{"compound": "freestanding (001) film of orthorhombic TiO2 (brookite, space group Pbca) with a thickness of 6 cation layers", "system": "indices referred to a 9.2 × 5.4 × 5.1 Å cell, 1 × (2 N substituting for 3 O) per 50 Å² surface cell on each side", "method": "r2SCAN+rVV10", "remark": "not checked against measurements", "cation layer 1 effective coordination number (layers numbered from the surface, mean of top and bottom)": 4.3, "cation layer 2 effective coordination number (layers numbered from the surface, mean of top and bottom)": 5.7, "cation layer 3 effective coordination number (layers numbered from the surface, mean of top and bottom)": 5.7}
{"compound": "freestanding rutile-type SnO2 (P42/mnm) nanosheet with (110) faces and a thickness of 4 cation layers", "system": "2 by 1 cell, each surface having taken up 2 HF for every 43 Å²", "method": "r2SCAN+rVV10", "remark": "not checked against measurements", "cation layer 1 effective coordination number (layers numbered from the surface, mean of top and bottom)": 5.9, "cation layer 2 effective coordination number (layers numbered from the surface, mean of top and bottom)": 6.0}